DFT results

formula; symmetry; case; functional; remark; result
LaRe2Si2; Imma, orthorhombic; r2SCAN-optimized geometry with lattice parameters a < b < c; HSE06 + Boltzmann transport with a constant relaxation time; "the same calculation in r2SCAN missed its lab check on Hall coefficients for a constant mean free path; a component's sign depends on the scattering that is assumed; so anisotropic that a polycrystal's value can lie far from the mean"; "ordinary weak-field Hall coefficient at 295 K (negative if electron-like) (field along a) -7.43 ×10⁻¹⁰ m³/C; ordinary weak-field Hall coefficient at 295 K (negative if electron-like) (field along b) -0.962 ×10⁻¹⁰ m³/C; ordinary weak-field Hall coefficient at 295 K (negative if electron-like) (field along c) 1.78 ×10⁻¹⁰ m³/C; ordinary weak-field Hall coefficient at 295 K (negative if electron-like) (averaged over directions) -2.21 ×10⁻¹⁰ m³/C"
Mg3Ni2Ga; Fd-3m, cubic; r2SCAN lattice parameters and atomic positions; r²SCAN + spin-orbit coupling + Boltzmann transport with a constant mean free path; the same calculation in r2SCAN missed its lab check; ordinary weak-field Hall coefficient at 295 K (negative if electron-like) -0.925 ×10⁻¹⁰ m³/C
β1-Cu3Al; -; r2SCAN lattice parameters and atomic positions; r²SCAN + Boltzmann transport with a constant relaxation time; "this method missed its lab check on Hall coefficients for a constant mean free path; the lattice has imaginary phonons at 295 K in one or more functionals"; ordinary weak-field Hall coefficient at 295 K (negative if electron-like) 0.250 ×10⁻¹⁰ m³/C
SrAuIn; Pnma, orthorhombic; r2SCAN-optimized geometry with lattice parameters b < a < c; r²SCAN + Boltzmann transport with a constant mean free path; "this method missed its lab check; the mean Hall coefficient's sign depends on the scattering that is assumed; the bands' parts of the mean Hall coefficient nearly cancel, so unequal scattering could change even its sign"; "ordinary weak-field Hall coefficient at 295 K (negative if electron-like) (field along a) -1.25 ×10⁻¹⁰ m³/C; ordinary weak-field Hall coefficient at 295 K (negative if electron-like) (field along b) -1.60 ×10⁻¹⁰ m³/C; ordinary weak-field Hall coefficient at 295 K (negative if electron-like) (field along c) 0.718 ×10⁻¹⁰ m³/C; ordinary weak-field Hall coefficient at 295 K (negative if electron-like) (averaged over directions) -0.713 ×10⁻¹⁰ m³/C"
ZrCoP; Pnma, orthorhombic; r2SCAN-optimized geometry with lattice parameters b < a < c; LAK + Boltzmann transport with a constant mean free path; the same calculation in r2SCAN missed its lab check; "ordinary weak-field Hall coefficient at 295 K (negative if electron-like) (field along a) -136 ×10⁻¹⁰ m³/C; ordinary weak-field Hall coefficient at 295 K (negative if electron-like) (field along b) 25.8 ×10⁻¹⁰ m³/C; ordinary weak-field Hall coefficient at 295 K (negative if electron-like) (field along c) 90.7 ×10⁻¹⁰ m³/C; ordinary weak-field Hall coefficient at 295 K (negative if electron-like) (averaged over directions) -6.58 ×10⁻¹⁰ m³/C"
Rh7B3; P6_3mc, hexagonal; r2SCAN lattice parameters and atomic positions; PBEsol + Boltzmann transport with a constant mean free path; the same calculation in r2SCAN missed its lab check; "ordinary weak-field Hall coefficient at 295 K (negative if electron-like) (field along a) -0.376 ×10⁻¹⁰ m³/C; ordinary weak-field Hall coefficient at 295 K (negative if electron-like) (field along c) 2.76 ×10⁻¹⁰ m³/C; ordinary weak-field Hall coefficient at 295 K (negative if electron-like) (averaged over directions) 0.669 ×10⁻¹⁰ m³/C"
Hf3Al3C5; P6_3/mmc, hexagonal; r2SCAN lattice parameters and atomic positions; LAK + Boltzmann transport with a constant mean free path; "the same calculation in r2SCAN missed its lab check; so anisotropic that a polycrystal's value can lie far from the mean; numerically unsure, as it hardly conducts in one direction"; "ordinary weak-field Hall coefficient at 295 K (negative if electron-like) (field along a) -4.44 ×10⁻¹⁰ m³/C; ordinary weak-field Hall coefficient at 295 K (negative if electron-like) (field along c) -6.36 ×10⁻¹⁰ m³/C; ordinary weak-field Hall coefficient at 295 K (negative if electron-like) (averaged over directions) -5.08 ×10⁻¹⁰ m³/C"
TaRuP; Pnma, orthorhombic; r2SCAN-optimized geometry with lattice parameters b < a < c; r²SCAN + spin-orbit coupling + Boltzmann transport with a constant mean free path; "the same calculation in r2SCAN missed its lab check; a component's sign depends on the scattering that is assumed; so anisotropic that a polycrystal's value can lie far from the mean"; "ordinary weak-field Hall coefficient at 295 K (negative if electron-like) (field along a) 12.8 ×10⁻¹⁰ m³/C; ordinary weak-field Hall coefficient at 295 K (negative if electron-like) (field along b) -1.22 ×10⁻¹⁰ m³/C; ordinary weak-field Hall coefficient at 295 K (negative if electron-like) (field along c) -11.4 ×10⁻¹⁰ m³/C; ordinary weak-field Hall coefficient at 295 K (negative if electron-like) (averaged over directions) 0.057 ×10⁻¹⁰ m³/C"
Ba2Pd; Pnma; r2SCAN structure, axes b < a < c; HSE06 + Boltzmann transport with a constant mean free path; "the same calculation in r2SCAN missed its lab check; so anisotropic that a polycrystal's value can lie far from the mean"; "ordinary weak-field Hall coefficient at 295 K (negative if electron-like) (field along a) 10.9 ×10⁻¹⁰ m³/C; ordinary weak-field Hall coefficient at 295 K (negative if electron-like) (field along b) 10.7 ×10⁻¹⁰ m³/C; ordinary weak-field Hall coefficient at 295 K (negative if electron-like) (field along c) 3.18 ×10⁻¹⁰ m³/C; ordinary weak-field Hall coefficient at 295 K (negative if electron-like) (averaged over directions) 8.26 ×10⁻¹⁰ m³/C"
L10 TiIr; -; r2SCAN lattice parameters and atomic positions; HSE06 + Boltzmann transport with a constant mean free path; "the same calculation in r2SCAN missed its lab check; the lattice has imaginary phonons at 295 K in one or more functionals; the mean Hall coefficient's sign depends on the scattering that is assumed"; "ordinary weak-field Hall coefficient at 295 K (negative if electron-like) (field along a) 0.250 ×10⁻¹⁰ m³/C; ordinary weak-field Hall coefficient at 295 K (negative if electron-like) (field along c) -2.60 ×10⁻¹⁰ m³/C; ordinary weak-field Hall coefficient at 295 K (negative if electron-like) (averaged over directions) -0.700 ×10⁻¹⁰ m³/C"
YNi2; Fd-3m, cubic; r2SCAN lattice parameters and atomic positions; HSE06 + Boltzmann transport with a constant mean free path; "the same calculation in r2SCAN missed its lab check; the mean Hall coefficient's sign depends on the scattering that is assumed"; ordinary weak-field Hall coefficient at 295 K (negative if electron-like) -4.26 ×10⁻¹⁰ m³/C
TiIrGe; Pnma, orthorhombic; r2SCAN-optimized geometry with lattice parameters b < a < c; r²SCAN + Boltzmann transport with a constant mean free path; "this method missed its lab check; the bands' parts of the mean Hall coefficient nearly cancel, so unequal scattering could change even its sign"; "ordinary weak-field Hall coefficient at 295 K (negative if electron-like) (field along a) -1.39 ×10⁻¹⁰ m³/C; ordinary weak-field Hall coefficient at 295 K (negative if electron-like) (field along b) 0.540 ×10⁻¹⁰ m³/C; ordinary weak-field Hall coefficient at 295 K (negative if electron-like) (field along c) -0.660 ×10⁻¹⁰ m³/C; ordinary weak-field Hall coefficient at 295 K (negative if electron-like) (averaged over directions) -0.503 ×10⁻¹⁰ m³/C"